Simulation summary

Al7P5Sb2 (R3m) by LDA => calculated band-gap energy 0.2 eV
HfAuIn (F-43m) by GGA-PBEsol => calculated band-gap energy 0.4 eV
Bi2O2Te (bismuth oxytelluride) (I4/mmm), -1.6% (001) biaxial strain by r²SCAN => calculated band-gap energy 0.0 eV
Na2ZrAs2 (P-3m1) by M06-SX => calculated band-gap energy 0.5 eV
TaVNi6 (Cmmm), +3% uniaxial deformation along [100] by HSE => calculated band-gap energy 0.0 eV
HgZrF6 (R-3) by HSE => calculated band-gap energy 6.0 eV
PtGe3Se4Te4 (Cm) by optB88-vdW => calculated band-gap energy 0.0 eV
Y2RuSi (P4/mmm) by WC => calculated band-gap energy 0.0 eV
calcium carbide-III (C2/m) by HSE => calculated band-gap energy 3.4 eV
spinel cadmium indate, -2% (110) biaxial strain by r²SCAN => calculated band-gap energy 1.6 eV
InAl2N3 (Cmc21) by HISS => calculated band-gap energy 4.3 eV
Gd6TeO12 (R-3) by HSE => calculated band-gap energy 4.4 eV
WPt (P4/nmm) by HSE => calculated band-gap energy 0.0 eV
CdSbP (I2_12_12_1) by HSEsol => calculated band-gap energy 0.4 eV
ZrAuGa (P-6m2) by WC => calculated band-gap energy 0.0 eV
ZnGa2Te4 (zinc gallium telluride) (P-42m), keeping the ZnAl2Te4 lattice by DD-r2SCANH => calculated band-gap energy 1.5 eV [experiment: unstrained ZnGa2Te4 (defect chalcopyrite, I-4): band gap 1.35 eV (298 K, structure uncertain)]
Cu2ZnSnS4 (CZTS) (P-42c) by HSE => calculated band-gap energy 1.3 eV
TiAu2Zn (P4/mmm), on the lattice of ScAu2Zn by r²SCAN => calculated band-gap energy 0.0 eV
Nb2AlC (R-3m) by WC => calculated band-gap energy 0.0 eV [experiment: Nb2AlC (MAX phase, P63/mmc): band gap 0 eV (a metal, no gap)]
HfWMo2Te8 (C2) by SCAN+rVV10 => calculated band-gap energy 0.0 eV
ordered Ga0.5Al0.5Sb (C2/m) by SCAN => calculated band-gap energy 0.2 eV
ordered ZnS0.6Se0.4 (R-3m) by GGA-PBEsol => calculated band-gap energy 0.0 eV
Ba2ScAgO4 (P4/mmm) by MS2 => calculated band-gap energy 2.2 eV
CdHfF6 (Fm-3m), pressurized to 16 GPa by WC => calculated band-gap energy 5.9 eV
Cd2MgSeTe2 (Imm2) by HISS+SOC => calculated band-gap energy 1.9 eV
SnVS3Se (P3m1), keeping the SnTaS3Se lattice by HSE => calculated band-gap energy 0.0 eV
2H-zinc selenide, -3% (10-10) biaxial strain by r²SCAN => calculated band-gap energy 2.0 eV [experiment: unstrained ZnSe (wurtzite, P63mc): band gap 2.8 eV]
TiTa2Mo3 (Cmm2) by HSE12s => calculated band-gap energy 0.0 eV
HgSc2Se4 (P-42m), keeping the HgGa2Se4 lattice by mBEEF => calculated band-gap energy 1.1 eV
K2Na2SnO4 (C2/m) by DD-r2SCANH => calculated band-gap energy 4.2 eV
KScPo2 (P6_3/mmc) by r²SCAN => calculated band-gap energy 1.0 eV
RbCl2 (I4/mmm), keeping the CsCl2 lattice by HSE => calculated band-gap energy 3.8 eV